Simulation summary

| formula | space group | case | method | electronic density of states near the Fermi level (within about 0.4 eV) [states/eV per atom] |
|---|---|---|---|---|
| Hf₂Ge | I4/mcm | Lu dopant on a Hf site (LuHf), sublattice concentration 1/16 | r2SCAN+SOC | 0.457 |